DFT results

Q: What does r²SCAN give for TaPt2Si3 in Pmc21?
A: The energy of formation is -0.6 eV/atom.

Q: What does PET-OMat-S (machine-learned potential) give for a two-dimensional crystal of ZrTaSnSe6 in Cm (1 ML) (remark: doubtful: it includes the strain energy of another functional's geometry)?
A: The energy of formation is -0.8 eV/atom.

Q: What does PET-OMAD-S+D3(BJ) (machine-learned potential) give for a two-dimensional crystal of In3GaSe4 in Cm (1 ML)?
A: The energy of formation is -0.3 eV/atom.

Task: estimate the LDA result for Y5W2S12 in C2/m (remark: doubtful: it includes the strain energy of another functional's geometry).
Answer: energy of formation -1.8 eV/atom

Q: What does MS1 give for Rb2ZrBrCl5 in I4mm?
A: The energy of formation is -2.1 eV/atom.

Task: estimate the rVV10 result for Sn2Pt2SSe7 in Cm.
Answer: energy of formation -0.4 eV/atom

Q: What does HSE06 give for Co6Al5Ga3 in Pm (remark: doubtful: it includes the strain energy of another functional's geometry)?
A: The energy of formation is -0.2 eV/atom.

Task: estimate the MACE-MPA-0 (machine-learned potential) result for Zr2IrZn in P21/m.
Answer: energy of formation -0.6 eV/atom

Q: What does optB88-vdW give for RuRh3 in Pm-3m (remark: doubtful: it includes the strain energy of another functional's geometry)?
A: The energy of formation is 0.1 eV/atom.

Task: estimate the HSE06 result for TiRh8 in I4/mmm (remark: doubtful: it includes the strain energy of another functional's geometry).
Answer: energy of formation -0.3 eV/atom

Task: estimate the TM result for Y2PdSe in R-3m (remark: doubtful: it includes the strain energy of another functional's geometry).
Answer: energy of formation -1.2 eV/atom

Task: estimate the MS2 result for RuRh2Ga3 in P-3m1 (remark: doubtful: it includes the strain energy of another functional's geometry).
Answer: energy of formation -0.7 eV/atom